Mo$_3$Si [Pm$\bar{3}$n], Cr$_3$Si prototype, [100] tensile loading, all other stresses zero by r2SCAN (remark: past the first instability in r2SCAN) => minimum Mo–Mo distance at maximum stress among atoms that are neighbors in the unstrained crystal 2.29 Å, d$_{max}$(Mo–Mo) at peak stress over the neighbour pairs of the undeformed lattice 3.24 Å, shortest interatomic distance d(Mo–Si) at the highest stress for pairs that were neighbours before straining 2.58 Å, maximum Mo–Si bond length at peak stress (bonds as defined in the unstrained crystal) 3.44 Å